First-principles data

Compound	Symmetry	System	Functional	Result
Sn8AuAg	#21	-	DFT (LDA)	electronic density of states near the Fermi level (within about 0.4 eV) 0.465 states/eV per atom; highest Γ-point phonon frequency of the simulation cell 157.8 cm^-1
HfTe	#109	[110]–[001] shear strain: +6.75%	TM	calculated E_gap 0.0 eV
Ge2BiAsTe5	#8	-	DFT (r2SCAN)	ρ_calc 6.178 g/cc; mean NN distance 2.722 Å; lattice constant a 13.70 Å; lattice parameter b 6.047 Å; lattice parameter c 9.712 Å; conventional-cell β 134.5 deg
dicobalt carbide (Co2C)	#58	-2.4% axial strain in the [100] direction	DFT (r2SCAN)	electronic density of states near the Fermi level (within about 0.2 eV) 0.839 states/eV per atom; E(ε) − E(0) 3.727 meV per atom; σ_uniaxial (tensile > 0) -5.558 GPa